Simulation summary

| compound | system | method | remark | ruthenium 3d5/2 core-electron binding energy shift (ΔCEBE) from the same level in the substrate [eV] | Ru 3d5/2 CLS in the initial-state approximation, relative to the substrate peak [eV] | final-state (screening) contribution to the Ru 3d5/2 binding energy shift from the substrate line [eV] |
|---|---|---|---|---|---|---|
| clean RuAl(110) | surface Ru atom (bonded to 6 Al and 4 Ru, and to C and Si of the adsorbate; 0.3 Å above the adsorbate-free surface's top heavy atom) beside reacted SiMe3(NHSiMe3) (split into C5H16NSi2 (on Ru) and CH3 (on Ru)), coverage 1.00 per nm² | r²SCAN ΔSCF on r²SCAN+rVV10 geometries | its lab check passed, but had no case like this; other products may be lower | 0.42 | 0.42 | 0.00 |